DFT results

Q: What does hybrid DFT (HSE06) give for Nb on Hf's site next to interstitial F in monoclinic HfO2 in P21/c (charge +1, spin 1/2, about C1 symmetry, nucleus: Hf with 7 O at 2.06 to 2.27 Å and 1 F at 2.23 Å, 2.2 Å from the atom with the most spin) (remark: the isotropic part lacks core polarization)?
A: The principal ¹⁷⁷Hf hyperfine value (smallest in size) is -6.42 MHz, the principal ¹⁷⁷Hf hyperfine value (middle in size) is -9.33 MHz and the principal ¹⁷⁷Hf hyperfine value (largest in size) is -9.99 MHz.